crystal	symmetry	system	functional	workfunction [eV]
Pd3Pt2Sb	Cmmm	(130) surface	r²SCAN	4.89